Computed values

Formula  Case  Theory  Remark  Calculated centre of gravity of the lowest minority-spin impurity band in the gap above the valence-band edge [eV]  Calculated bottom of the lowest minority-spin impurity band in the gap, above the valence band edge [eV]  Calculated upper edge of the lowest impurity band for minority spin in the forbidden gap relative to the valence-band top [eV]  Filling of the lowest minority-spin dopant-induced band in the energy gap [%]  Tl-projected weight of the lowest spin-minority gap impurity band [%]  Weight of the lowest minority-spin in-gap impurity band on the atoms neighboring Tl [%]
heavily Tl-doped diamond (Fd-3m, doping concentration 2.8 × 10²¹ cm⁻³, 1.56% of C lattice sites)  periodic array of neutral dopants, at the undoped r2SCAN lattice, no spin-orbit coupling  LAK on r2SCAN geometries  not checked against measurements; the valence band edge is ill-defined  0.92  0.70  1.66  96  29  39
SiC (polytype 4H, P63mc) with 7.6×10²⁰ cm⁻³ of Tl impurities at 1.56% occupancy of the Si sublattice  periodic array of neutral dopants, site beside 4 C (hexagonal), at the undoped r2SCAN lattice, site symmetry 3m, no spin-orbit coupling  HSE06 on r2SCAN geometries  not checked against measurements; another form is close in energy, and other methods may prefer it; the valence band edge is ill-defined  0.12  -0.01  0.55  76  15  32